Simulation summary

Q: What does PBEsol (partly with r²SCAN force constants) + T-matrix and Boltzmann transport give for Ge on Si's site in β-Si3N4 (space group P63/m) (charge -2, Ge relaxed off the site, like an interstitial beside a vacancy, no free-carrier scattering, 1e20 defects/cm³, averaged over directions) (remark: the same calculation in r2SCAN missed its lab check on dopants that give free carriers; the defect's scattering is probably a little low; may not be converged in the phonon mesh; this method makes the pure crystal's conductivity far too high; a defect's relative effect may be much too large)?
A: The reduction in lattice thermal conductivity at 300 K is 60 %.

Task: estimate the ωB97M-V//ωB97X-D3(BJ) result for the gas-phase dissociative ionization e⁻ + SiMe3(dmae) → SiMe3 + dmae⁺ (rearranged) + 2 e⁻ (dmae: 2-dimethylaminoethoxo) (remark: not checked against measurements).
Answer: thermochemical threshold at 0 K 9.95 eV

Task: estimate the r²SCAN on HSE06 geometries result for Mn incorporated on the Ga sublattice (MnGa) in monoclinic Ga2O3 (charge 0, spin 2, on the Ga site with 6 O at a mean 2.00 Å, about C1 symmetry, nucleus: O with 3 Ga at 1.84 to 2.03 Å and 1 Mn at 2.21 Å, 2.21 Å from the atom with the most spin).
Answer: spin density integrated over the atom's Voronoi cell 0.062 electrons

Task: estimate the HSE06 on r²SCAN geometries result for an O atom (bonded to 1 In, 1 Ga and 1 Zn; 2.81 Å from the defect) at an O vacancy (charge 0; the missing O was bonded to 1 In, 1 Ga and 2 Zn; nearest metals Zn at 1.8 Å, Ga at 2.1 Å, In at 2.5 Å, Zn at 2.6 Å and Zn at 2.9 Å) in In-Ga-Zn oxide (amorphous, 1:1:2 metal atomic ratio) (remark: such values missed their lab check; a learned potential made the glass).
Answer: ¹⁷O quadrupole coupling constant (C_Q) 4.42 MHz

Q: What does r2SCAN give for an O atom (bonded to 1 Ga and 3 Zn at 1.83 to 2.30 Å) in a-InGaZnO4 (cooling rate 3 K/ps) (quenched sample no. 8, free of defects) (remark: such values missed their lab check; a learned potential made the glass)?
A: The ¹⁷O quadrupole coupling constant (C_Q) is 3.05 MHz and the electric field gradient asymmetry parameter is 0.46.

Task: estimate the DD-r²SCAN result for O incorporated on the C sublattice (OC) in 3C-SiC (global-minimum configuration found for each charge state) (remark: not checked against measurements).
Answer: donor level (+/0) above Ev 2.48 eV, ∂(ε(+1/0) − E_VBM)/∂P 12 meV/GPa and pressure coefficient of EC − ε(+1/0) -13 meV/GPa

Task: estimate the r²SCAN ΔSCF result for an In atom (neighbours O at 2.06, 2.09, 2.11, 2.13 and 2.21 Å; nearest metal Ga at 3.13 Å; 2.48 Å from the defect) at an O vacancy (charge +2; the missing O was bonded to 3 In and 1 Ga; nearest metals Ga at 2.1 Å, In at 2.5 Å, In at 2.5 Å, In at 2.6 Å and Zn at 2.8 Å) in In-Ga-Zn oxide (amorphous, 4:1:1 metal atomic ratio) (remark: not checked against measurements; a learned potential made the glass; without the cell's charged background, about 0.2 eV higher per unit of positive charge).
Answer: In 3d BE shift vs. mean In BE of the defect-free film 0.27 eV

Task: estimate the CCSD(T)//ωB97X-D3(BJ) result for the polar dissociation of an isolated IrCl(CO)3 molecule to Ir(CO)3⁺ and Cl⁻ by electron impact (remark: not checked against measurements).
Answer: thermochemical threshold at 0 K 8.09 eV

Task: estimate the harmonic transition-state theory on r²SCAN+rVV10//rev-vdW-DF2 result for the reaction AlH(CH3)2* → AlH(CH3)* + CH3* on Al/Ni-terminated NiAl(110) precovered with 12.8 Al per nm² (0.94 nm² cell) (remark: the same calculation in rev-vdW-DF2 missed its lab check on clean surfaces' barriers; the surface itself rearranges).
Answer: log10(kf/s⁻¹) at 200 °C 9.4, log10(kf/s⁻¹) at 300 °C 10.0, log10(kf/s⁻¹) at 400 °C 10.4 and log10 of the reactive uptake coefficient per gas-surface collision at T = 300 °C 0.0

Task: estimate the rev-vdW-DF2 result for the SiN* → N* + Si* step on silicon-terminated Mo3Si(110) (remark: not checked against measurements).
Answer: ΔEr (each adsorbed species calculated separately) 0.40 eV

Task: estimate the PBE0-D3(BJ) on r²SCAN+rVV10 geometries result for the reaction Si-O + H2 → Si-H + H-O of one molecule with one Si-O bond in Si32C16O48H32 model of organosilicate glass (SiCOH) in which one bridge in four is CH2 (one bond chosen as representative, 1.62 Å long, coordination 3 O + 1 C at the attacked Si and 2 Si at the leaving O, angle at that O 138°) (remark: not checked against measurements; the glass is a bond-switching model).
Answer: energy of the pre-reaction complex relative to the gas-phase molecule and the bare glass -0.04 eV

Q: What does r2SCAN give for C at an interstitial site near the interface between (11-20)-oriented 4H-SiC and its SiO2 overlayer (0.8 Å into the amorphous SiO2 from interface 1, bonded to 1 C + 1 O at charge +2, bonded to 1 C + 1 O + 1 Si at charge 0) (remark: one site in one model; the same calculation in HSE06 missed its lab check)?
A: The E(+2/0) − EV in terms of the 4H-SiC valence band edge is 0.93 eV.